Simulation summary

transition-state theory on r2SCAN+rVV10 run on clean W(110) surface, tetrakis(dimethylamido)hafnium adsorbed on a full inhibitor layer of (tert-butyl)(dimethylamino)dimethylsilane (bound by SiMe2(tBu)(NMe2) → SiC8H20N* + ½ H2; 2.0 per nm²), less one molecule per cell,, in-plane cell area 1.48 nm² (remark: not checked against measurements; with estimated vibrations) finished: Arrhenius activation energy of molecular desorption at 250 °C = 1.25 eV, log10 of the attempt frequency for molecular desorption in s⁻¹ at 250 °C = 23.7, base-10 logarithm of the rate constant for desorption of the intact molecule in s⁻¹ at 150 °C = 8.8, base-10 logarithm of the rate constant for desorption of the intact molecule in s⁻¹ at 250 °C = 11.6
transition-state theory on optB88-vdW//r2SCAN+rVV10 run on non-crystalline SiO₂ with 4.1 surface OH groups per square nanometer, (1,3-cyclohexadiene)(methylcyclopentadienyl)iridium adsorbed, in-plane cell area 1.45 nm² (remark: not checked against measurements; one patch of a glass that a learned potential made; the slab has a lower form) finished: Arrhenius activation energy of molecular desorption at 250 °C = 1.17 eV, base-10 logarithm of the rate constant for desorption of the intact molecule in s⁻¹ at 150 °C = 4.0, base-10 logarithm of the rate constant for desorption of the intact molecule in s⁻¹ at 250 °C = 6.7, base-10 logarithm of the rate constant for desorption of the intact molecule in s⁻¹ at 350 °C = 8.5, base-10 logarithm of the rate constant for desorption of the intact molecule in s⁻¹ at 450 °C = 9.8
transition-state theory on r2SCAN+rVV10 run on non-crystalline HfO₂ with 6.7 surface OH groups per square nanometer, tetrakis(dimethylamido)hafnium adsorbed on a full inhibitor layer of benzoic acid (bound by PhCOOH + OH* → C7H5O2* + H2O; 5.0 per nm²), less one molecule per cell,, in-plane cell area 1.19 nm² (remark: not checked against measurements; one patch of a glass that a learned potential made; with estimated vibrations) finished: Arrhenius activation energy of molecular desorption at 250 °C = 0.64 eV, log10 of the attempt frequency for molecular desorption in s⁻¹ at 250 °C = 19.1, base-10 logarithm of the rate constant for desorption of the intact molecule in s⁻¹ at 150 °C = 11.4, base-10 logarithm of the rate constant for desorption of the intact molecule in s⁻¹ at 250 °C = 12.9
transition-state theory on r2SCAN+rVV10 run on bare Ru(0001), bis(ethylcyclopentadienyl)ruthenium adsorbed on a full inhibitor layer of (dimethylamino)dimethyl(3,3,3-trifluoropropyl)silane (bound by SiMe2(C2H4CF3)(NMe2) → SiC7H15NF3* + ½ H2; 1.9 per nm²), less one molecule per cell,, 1.57 nm² cell (remark: not checked against measurements; with estimated vibrations) finished: Arrhenius activation energy of molecular desorption at 250 °C = 2.00 eV, log10 of the attempt frequency for molecular desorption in s⁻¹ at 250 °C = 18.5, base-10 logarithm of the rate constant for desorption of the intact molecule in s⁻¹ at 150 °C = -5.3, base-10 logarithm of the rate constant for desorption of the intact molecule in s⁻¹ at 250 °C = -0.7, base-10 logarithm of the rate constant for desorption of the intact molecule in s⁻¹ at 350 °C = 2.3